At the HSE06 on r2SCAN geometries level, Ti on Si's site at the C core of the Lomer edge dislocation in SiC [F-43m] (Burgers vector 1/2⟨110⟩, line along ⟨110⟩, glide plane (001), core structure: 5/7 ring, one defect per 12.3 Å of line) (remark: the same calculation in r2SCAN missed its lab check in Si; the crystal between the cell's cores is strongly sheared) shows a binding energy to the dislocation in charge state 0 (positive = attractive) of 1.30 eV.
According to HSE06 on r2SCAN geometries, Nb_Si at the perfect screw dislocation in silicon [Fd-3m] (Burgers vector 1/2⟨110⟩, line along ⟨110⟩, core structure: glide set, reconstructed with a double period, one defect per 15.4 Å of line) (remark: the same calculation in r2SCAN missed its lab check) has a defect–dislocation interaction energy, attraction counted as positive, Fermi energy 0.22 eV above the valence band edge of 1.58 eV and a defect–dislocation interaction energy, attraction counted as positive, Fermi energy 0.95 eV above the valence band edge of 1.48 eV.